Task: estimate the TASK result for La2S2Se (Immm) (remark: doubtful).
Answer: mean electron mass 0.99 m_e

Task: estimate the SevenNet-l3i5 (machine-learned potential) result for Ni3Ru3WMo2Nb3 (P-1).
Answer: shear modulus (Hill average) 23.71 GPa, Young's modulus (Hill average) 68.64 GPa, highest zone-centre vibration of the computed cell 211.2 cm⁻¹, energy of mixing from NbMoRuNi and NbWRuNi in the Pmmm structure -1.055 meV/atom, Poisson's ratio (Hill average) 0.447 and longitudinal speed of sound in a polycrystal 4.838 km/s

Task: estimate the r2SCAN result for SrZnOS (strontium zinc oxysulfide) (P63mc) (lattice parameters set to BaZnOS values) (remark: doubtful: two programs disagree under PBEsol).
Answer: mean distance from the Sr site to its 3 nearest neighbours 2.461 Å

Task: estimate the r2SCAN result for ZnTe (P6422).
Answer: calculated smallest direct gap 0.994 eV
Experimentally, ZnTe (F-43m) has a band gap of 2.26 eV (bulk).